Simulation summary

compound	symmetry	method	remark	density of states within about 0.2 eV of the Fermi energy [states/eV per atom]
Se	C2/m, No. 12	DFT (PBE)	doubtful: the k-mesh, or the interpolation on it, may be too coarse	0.149